| Formula | System | Theory | Remark | a_iso(¹¹⁹Sn) [MHz] | ¹¹⁹Sn dipolar hyperfine coupling T (A∥ = a_iso + 2T) [MHz] |
|---|---|---|---|---|---|
| rutile stannic oxide | point defect Co_Sn, charge -1, spin 2, about D2h symmetry, nucleus: Sn with 6 O at 2.04 to 2.09 Å, 3.15 Å from the atom with the most spin, mean of 2 alike | r2SCAN on HSE06 geometries | the isotropic part lacks core polarization | 55.5 | 0.53 |